HSEsol run on As2SSe2 [R-3m], two-dimensional crystal, 1-layer slab finished: valence band maximum below the vacuum level = 5.64 eV
TASK run on Sr2TeBr2 [P-3m1], (11-20) surface, 9.5 Å thin film finished: valence band maximum below the vacuum level = 5.21 eV
r2SCAN+SOC run on Cs2PdH2 [Pnnm], (001) surface, 8.1 Å thin film finished: valence band maximum below the vacuum level = 2.90 eV
r²SCAN run on ScTaCo2Bi2 [Pmn21], (100) surface, 6.4 Å thin film finished: valence band maximum below the vacuum level = 4.12 eV
HSE run on Mg5CdS6, (010) slab, t_film ≈ 11 Å, surface ∥ parent {110}_cubic, outermost S → Se finished: valence band maximum below the vacuum level = 5.18 eV
r²SCAN run on MgHf2O5 [Cmcm], (001) surface, 5.2 Å thin film finished: valence band maximum below the vacuum level = 5.69 eV
r²SCAN run on sodium hexafluoroscandate [P21/c], (001) surface, 8.1 Å thin film finished: valence band maximum below the vacuum level = 7.99 eV
HSE run on BaMgAsF [P4/nmm], (100) surface, 6.5 Å thin film finished: valence band maximum below the vacuum level = 3.91 eV